DFT results

Compound; Symmetry; System; Method; Result
hexagonal WC; -; -; phonons alone in r²SCAN, at 300 K; r2SCAN electron mean free path at 300 K 25.0 nm
Mg2GaPN4; Pmn21; -; r2SCAN; enthalpy of formation -0.97 eV per atom
La2BeO4; Pnma; (210) surface; r2SCAN; ionization energy 5.03 eV
Ga5As3Se3(010) surface; Cm; -; r2SCAN; ionization energy 5.68 eV
Ti4SnSb; I4mm; -; r2SCAN; "ρ_calc 6.28 g/cm³; decomposition energy (negative if stable) 21 meV/atom; cohesive energy per atom 4.54 eV per atom; electronic DOS g(E_F) 0.53 per eV per atom"
Zn2AsI; I-42d; -; r2SCAN; net spin moment 0.00 Bohr magnetons per atom
defect chalcopyrite ZnGa2Te4; I-4; temperature: 300; Boltzmann equation in PET-MAD, on a structure that the potential relaxed and DFT didn't; "orientationally averaged κ_ph at T = 300 K from the BTE with MLIP force constants 6.15 W m⁻¹ K⁻¹; lattice thermal conductivity (LTC) along the highest-LTC direction, MLFF-based BTE, 300 K 6.83 W m⁻¹ K⁻¹; lattice contribution to the thermal conductivity at 300 K, minimized over direction (Boltzmann equation, ML interatomic potential) 5.81 W m⁻¹ K⁻¹; κ_L,max/κ_L,min at 300 K (MLIP, BTE) 1.17; Tr(κ_L)/3 of the isotope-pure crystal at 300 K from the phonon Boltzmann equation with an ML interatomic potential 6.32 W m⁻¹ K⁻¹; mean frequency-normalised phonon linewidth at 300 K from MLIP-based Boltzmann transport 0.79 %"
AgNb2Te4; Pm; -; r²SCAN+rVV10; atomic volume 25.9 Å³ per atom